Task: estimate the r²SCAN result for VCrRh6 in P-6m2, hexagonal.
Answer: Néel temperature T_N 303 K, T_MF 471 K and Curie–Weiss temperature -6.4 K

Q: What does r²SCAN + SOC give for MnCo2GaN in P4/mmm, tetragonal?
A: The magnetocrystalline anisotropy K is -1.34 MJ/m³ and the magnetocrystalline anisotropy (MCA) is -0.15 meV per magnetic atom.